First-principles data

Zr4PdZn (P4/mmm) was studied in r2SCAN meta-GGA, where its absorption cross section per particle volume (C_abs/V) for a small sphere immersed in water, 400 to 700 nm equals 13 μm²/μm³ and its absorption cross section per particle volume (C_abs/V) for a small sphere immersed in water, 700 to 1350 nm equals 4.2 μm²/μm³.
99Ru Mössbauer spectroscopy of LiSr2La2RuO8 (Imm2, No. 44) was studied in r2SCAN meta-GGA, where its mean isomer shift δ with respect to metallic ruthenium equals 0.09 mm/s.
RbB6 (Pm-3m, No. 221) was studied in r2SCAN meta-GGA, where its occupation n_4p per Rb atom equals 5.9, its band center ε_4p − EF of occupied Rb states equals -9.37 eV, its occupation n_2p per B atom equals 2.4 and its band center ε_2p − EF of occupied B states equals -3.22 eV.
Within r2SCAN+rVV10 shifted to the HSE06 gap, Rb3BAsP (Cc) is found to have a n at 589 nm along the indicatrix axis 51° from the crystallographic c axis of 2.06, an index of refraction for b-polarized light (589 nm) of 2.06 and an index of refraction at 30° to the a-axis for a wavelength of 589 nm of 3.02.
Within r2SCAN meta-GGA, TiMnCu4Al2 (P4/mmm, No. 123) is found to have a logarithmic volume derivative of the magnetic moment of 0.35 and a K of 138 GPa.
Within r2SCAN meta-GGA, La2Mg4NiRh (Amm2) is found to have an imaginary part of the interband dielectric function at 0.5 eV of 59, an imaginary part of the interband dielectric function at 0.75 eV of 41, an imaginary part of the interband dielectric function at 1 eV of 28, an imaginary part of the interband dielectric function at 1.25 eV of 25, an imaginary part of the interband dielectric function at 1.5 eV of 22 and an imaginary part of the interband dielectric function at 2 eV of 22.
Within r2SCAN meta-GGA, La4In (I4/m) is found to have an occupation n_5p per In atom of 2.1 and a band center ε_5p − EF of occupied In states of -1.38 eV.
Within r2SCAN+rVV10, ZnSnSb2 (P-4m2, No. 115) is found to have an imaginary part of the interband dielectric function at 3 eV of 19 and an imaginary part of the interband dielectric function at 5 eV of 9.9.
Tl2HfI2Br4 (C2/m) was studied in r2SCAN+rVV10 shifted to the HSE06 gap, where its optical absorption edge at 1 μm⁻¹ (direct transitions only) equals 3.60 eV, its calculated excess of the optical onset over the energy gap equals 0.09 eV, its optical absorption edge at 10 μm⁻¹ (direct transitions only) equals 3.86 eV, its absorption coefficient at 589 nm from direct transitions equals 0.00 per μm and its ideal solar cell efficiency η (thickness L = 0.5 μm, direct absorption) equals 0.9 %.
Zn2As2O7 (C2/m, No. 12) was studied in r2SCAN meta-GGA, where its occupation n_2p per O atom equals 5.1 and its occupied O 2p band centre relative to the VBM equals -2.92 eV.
Within r2SCAN+U shifted to the HSE06 gap, NaAg2NiCl6 (P1, No. 1) is found to have a calculated excess of the optical onset over the energy gap of 0.09 eV, an optical absorption edge at 10 μm⁻¹ (direct transitions only) of 0.75 eV, an absorption coefficient at 589 nm from direct transitions of 6.3 per μm and an ideal solar cell efficiency η (thickness L = 0.5 μm, direct absorption) of 19.6 %.
Lu2Ti4O11 (C2/c, No. 15) was studied in r2SCAN meta-GGA, where its first-order pressure coefficient of the electronic gap equals 10.6 meV/GPa, its calculated band gap volume deformation potential equals -1.77 eV, its calculated volume deformation potential of the minimum direct band gap equals -1.63 eV and its K equals 167 GPa.